Compound  Symmetry  System  Theory  Remark  Result
alpha-quartz SiO2  P3221  interstitial Ga, in the lowest form on its migration path  hybrid DFT (HSE06)  not checked against measurements  lowest principal value of the elastic dipole (positive if it expands the crystal) (charge +1, Fermi level at the valence band top) 2.0 eV; middle principal value of the elastic dipole (positive if it expands the crystal) (charge +1, Fermi level at the valence band top) 5.2 eV; highest principal value of the elastic dipole (positive if it expands the crystal) (charge +1, Fermi level at the valence band top) 10.3 eV
4H-SiC  -  Ga_Si defect, most stable configuration of each charge state  hybrid DFT (HSE06)  not checked against measurements  lowest principal value of the elastic dipole (positive if it expands the crystal) (charge 0) 1.4 eV; middle principal value of the elastic dipole (positive if it expands the crystal) (charge 0) 8.7 eV; highest principal value of the elastic dipole (positive if it expands the crystal) (charge 0) 9.0 eV